PET-OMat-S+D3(BJ) (machine-learned potential) run on WMo₃S₈ (Imm2), +1.5% uniaxial strain along [100] finished: cell volume per atom = 17.7 Å³/atom
PET-OMat-S (machine-learned potential) run on Ti2Mo5CrN8 (P3m1), +3% biaxial strain in the (0001) plane, other dimensions held finished: E_strain = 34.30 meV per atom, ⟨σ_∥⟩ (tension positive) = 17.25 GPa
PBEsol run on 15R-zinc monosulfide, +2.25% shear strain between [1-100] and [0001] finished: electron effective mass = 0.17 m₀ [experiment: unstrained ZnS (hexagonal (C6v)): electron mass 0.28 m_e (single crystal)]
PBE run on HfGeSiN₄ (Pm) finished: hole effective mass m_h* harmonically averaged over directions = 1.514 m₀